| Formula | Symmetry | Case | Theory | Result |
|---|---|---|---|---|
| monoclinic Hf5Zr2N2 | C2/m, No. 12 | - | PBEsol | elastic Debye temperature 296.9 K |
| In2GaAl4P7 | Cm | - | PBEsol | lattice constant a 17.16 Å; lattice constant b 3.942 Å; lattice constant c 9.665 Å |
| trigonal CaMgCu2P2(11-20) | P-3m1, No. 164 | 7.9 Å thick film | HSE06 | ionization energy 3.78 eV |
| ScPt2Zn | P63/mmc | - | PET-OMAD-S (machine-learned potential) | elastic constant C44 34.28 GPa; Poisson's ratio (Hill average) 0.366; longitudinal speed of sound in a polycrystal 4.081 km/s; transverse speed of sound in a polycrystal 1.874 km/s; elastic Debye temperature 246.1 K |
| orthorhombic VHf3NbC5 | Imm2, No. 44 | - | PBEsol | energy of formation -0.77 eV/atom |
| triclinic La2W2O9 | - | Hf(W) center (5-fold site), 1 of 4 replaced | r2SCAN+D3(BJ) | net spin moment of the cell 2 μB; largest spin moment on one atom 0.669 μB |
| Nb3In | Pm-3n | Ir substituting for In, 1 in 8 | PET-OMAD-S (machine-learned potential) | substitution energy -1.50 eV |
| orthorhombic Fe5Si(010) | Cmmm, No. 65 | 17.7 Å thick film | HSE06 | density of states within about 0.2 eV of the Fermi level 0.342 states/eV per atom; spin polarisation near the Fermi level -35.20 %; largest spin moment on one atom 3.110 μB |